(101)-oriented SiO2 in the alpha-cristobalite phase with 4.9 surface Cl atoms per nm², etch step (*O)3SiCl + HF(g) + NH3(g) → (*O)3SiF + HCl(g) + NH3(g) (HF replacing Cl, with NH3 as the proton's relay), computational cell spanning 1.63 nm² in the surface plane / HSE06-D3(BJ)//r2SCAN+rVV10 (remark: not checked against measurements) / energy of co-adsorption of both molecules prior to reaction (exothermic negative) -0.92 eV / reaction energy ΔEr (free reactants → free products) -0.42 eV